- hexagonal La2O3 (P-3m1), Si on La's site next to Y on La's site, charge +1: r²SCAN O Bader charge (one atom, 1.1 Å from the defect center) -1.55 e, O Bader charge (one atom, 1.9 Å from the defect center) -1.56 e, average partial charge from Bader analysis of 2 oxygen atoms 2.7 Å away from the defect center -1.40 e, average partial charge from Bader analysis of 2 oxygen atoms 2.9 Å away from the defect center -1.56 e, average partial charge from Bader analysis of 2 oxygen atoms 3.1 Å away from the defect center -1.45 e, average partial charge from Bader analysis of 2 lanthanum atoms 3.2 Å away from the defect center 2.10 e
- hydroxylated (1̄11) facet of m-HfO₂ bearing 2.3 terminal and 2.3 bridging OH groups plus 2.3 adsorbed H₂O per nm², surface O atom (bonded to 2 H and Hf; donating an H bond to Cl; 0.2 Å above the adsorbate-free surface's top heavy atom; one of 2 alike) beside reacted SiCl4 (split into Cl3Si (on Hf and O) and Cl (with no bond to the surface)), surface coverage 0.76 nm⁻²: r²SCAN on r²SCAN+rVV10 geometries (remark: other products may be lower) ground-state Bader charge of O -1.33 e, Bader charge of O with the core hole (hole charge included) -0.84 e, highest minus lowest initial-state O 1s core-level shift (CLS) among like atoms 0.07 eV
- α-alumina (R3̄c), lanthanum-zinc pair (LaAl–ZnAl), in the q = -1 charge state: r²SCAN average partial charge from Bader analysis of 2 oxygen atoms 3.0 Å away from the defect center -1.63 e, average partial charge from Bader analysis of 2 oxygen atoms 3.4 Å away from the defect center -1.59 e, O Bader charge (one atom, 3.6 Å from the defect center) -1.64 e, O Bader charge (one atom, 4.0 Å from the defect center) -1.64 e, Al Bader charge (one atom, 4.1 Å from the defect center) 2.52 e
- hydroxylated α-cristobalite SiO₂(101) (single silanols, 4.9 OH/nm²), surface O atom (bonded to Si, and to W of the adsorbate; 0.4 Å below the adsorbate-free surface's top heavy atom) beside the adsorbed product of the step O-WCl3(OH)* + H2O → O-WCl2(OH)2* + HCl (earlier: WCl5 binds at O-H and loses Cl as HCl, then H2O replaces the grafted group's Cl with OH, releasing HCl), surface coverage 0.61 nm⁻²: r²SCAN on r²SCAN+rVV10 geometries (remark: the product may have lower forms) ground-state Bader charge of O -1.35 e, Bader charge of O with the core hole (hole charge included) -0.82 e